- orthorhombic Zr2Fe8SiGe3 [Amm2]: HSE06 (remark: doubtful) formation energy -0.28 eV per atom